r²SCAN molecular dynamics predicts that one impact of a neutral 35 eV Ar atom on amorphous SiO$_{2}$ bearing F, in a rearranged configuration (incident along the normal, aimed at a point 0.1 Å from the highest atom, which is F, on a line that passes 0.10 Å from F 0.8 Å above the top and 1.02 Å from Si 0.4 Å below the top, slab at 0 K) (remark: the total energy wasn't well conserved; one trajectory, not a mean; a learned potential made the glass) has a peak recoil kinetic energy of any single O atom in the slab of 2.94 eV, a peak recoil kinetic energy of any single Si atom in the slab of 5.76 eV and a peak recoil kinetic energy of any single F atom in the slab of 18.26 eV.

r²SCAN molecular dynamics gives one impact of a neutral 50 eV Ne atom on clean ($\bar{1}$11) surface of monoclinic HfO$_{2}$ (along the surface normal, aiming point 0.1 Å from the uppermost Hf atom, trajectory missing O at the top by 1.69 Å and Hf 0.9 Å below the top by 0.10 Å, 0 K slab) (remark: the pseudopotentials make the closest collision's repulsion too high; the total energy wasn't well conserved; one trajectory, not a mean) a peak recoil kinetic energy of any single O atom in the slab of 2.05 eV and a peak recoil kinetic energy of any single Hf atom in the slab of 16.45 eV.